First-principles data

compound; space group; case; theory; remark; result
AlY2CaO; P4/mmm, no. 123; neutral O vacancy, 30-atom cell; GGA-PBEsol; -; electronic density of states near the Fermi level (within about 0.4 eV) 0.520 states/eV per atom
TaCrGe; P-62m; (10-10) surface, 17.4 Å film; GGA-PBEsol; -; "electronic density of states near the Fermi level (within about 0.2 eV) 0.588 states/eV per atom; spin polarization near EF -6.66 %; highest spin moment of any atom 1.917 μ_B"
Ti4Eu3BaO10; I4/mmm, no. 139; -; MACE-MPA-0 (machine-learned potential); -; "G_Hill 63.73 GPa; Young's modulus (Voigt–Reuss–Hill average) 164.0 GPa; maximum zone-centre phonon frequency ω_max of the modelled cell 591.1 cm^-1; ΔH_mix relative to Ba2Ti2O5 (P4/mmm) and Eu2Ti2O5 (P4/mmm) 36.27 meV per atom; Poisson's ratio (Voigt–Reuss–Hill average) 0.287; longitudinal wave velocity of the polycrystalline aggregate 5.825 km s⁻¹"
CuNiYMg (110); F-43m, no. 216; 9.2 Å film; r²SCAN; -; E_vac − EF 3.03 eV
In2V3TiC2; P3m1, no. 156; neutral In antisite on the Ti site, 32-atom cell, from the pure elements; HSE; doubtful: it includes the strain energy of another functional's geometry; formation energy 3.95 eV
Ta2Ti (110); I4/mmm, no. 139; 7.0 Å film; GGA-PBEsol; -; surface energy 2.34 J m-2
Y3PtGa3Sn2; P31m; neutral C interstitial, 27-atom cell; GGA-PBEsol; -; electronic density of states near the Fermi level (within about 0.4 eV) 0.416 states/eV per atom
In2TeMoO8 (100); Cmmm, no. 65; 10.1 Å film; GGA-PBEsol; -; surface energy 1.44 J m-2